Simulation summary

| formula | case | method | remark | result |
|---|---|---|---|---|
| Ni(CH3NC(CH3)NCH2) adsorbate on the Ni(111) slab | - | r2SCAN+rVV10//rev-vdW-DF2 | the same calculation in rev-vdW-DF2 missed its lab check | formation energy (reference phases: Ni(s), CH4(g), NH3(g), H2(g)) 5.02 eV |
| a-InGaZnO4 (cooling rate 3 K/ps) | Ga atom (bonded to 4 O; 3.74 Å from the defect) at an O vacancy holding two H (charge 0; as two H on metals; the missing O was bonded to 3 In and 1 Zn; nearest metals Zn at 1.9 Å, In at 2.2 Å, In at 2.2 Å, In at 2.3 Å and Ga at 3.1 Å) | HSE06 on r2SCAN geometries | such values missed their lab check; a learned potential made the glass | C_Q (e²qQ/h) of ⁷¹Ga 15.1 MHz |
| Cl-terminated Si0.5Ge0.5(100)-(2×1) surface with one Cl per dimer atom | etch step (*Ge)(*Si)SiCl2 + HCl(g) → (*Si)SiCl3 + *GeH (HCl breaking the Si-Ge back bond; once the site has reacted with 1 Cl2), lateral cell area of 1.22 nm² | r2SCAN+rVV10 | includes the strain of a crowded layer; one random arrangement of the alloy | ZPE correction to the activation energy from the adsorbed state -0.09 eV; ZPE(TS) − ZPE(separated reactants) -0.06 eV; zero-point vibrational energy correction to the adsorption energy before reaction 0.03 eV |
| H2 adsorbed on the (111) face of rhodium with an existing adlayer of 2.5 EtCp/nm² | simulation cell of 1.57 nm² in the surface plane | RPBE//rev-vdW-DF2 | the same calculation in rev-vdW-DF2 missed its lab check on clean surfaces; an adsorbed state may be short-lived; it may split as it lands; the clean surface's cell may differ in width; it binds differently on the clean surface | adsorption energy relative to that on the clean surface (positive = destabilized) 0.33 eV |